Computed values

Y2AgCu4Ga3 (No. 115) by PBEsol -> DOS within ~0.4 eV of E_F 0.543 states/eV per atom
Fe3O4 (No. 38), zirconium substitutional on iron (site 1 of 2), substituted fraction x = 1/18 by r²SCAN -> DOS within ~0.4 eV of E_F 0.302 states/eV per atom, spin polarisation in the vicinity of the Fermi level -21.00 %, total spin magnetic moment of the cell 4.725 Bohr magnetons, maximum spin magnetic moment on a single atom 3.833 Bohr magnetons
rock salt HfC by LDA -> DOS within ~0.4 eV of E_F 0.145 states/eV per atom
Hf3Ge2 (P4/mbm), Co substituting for Hf (6-fold site), 8.33% Co by HSE06 -> DOS within ~0.4 eV of E_F 0.432 states/eV per atom
Hf8CN5 (P1), O substituting for N (site 4 of 5), 1 in 10 by PBEsol -> DOS within ~0.4 eV of E_F 0.448 states/eV per atom
Nb6MoRu (No. 139) by OFR2 -> DOS within ~0.4 eV of E_F 0.735 states/eV per atom
InGa4P2N2Sb (Cm) by PBEsol (remark: doubtful) -> DOS within ~0.4 eV of E_F 0.099 states/eV per atom
BaZnCdGa2 (C2) by optB88-vdW -> DOS within ~0.4 eV of E_F 0.448 states/eV per atom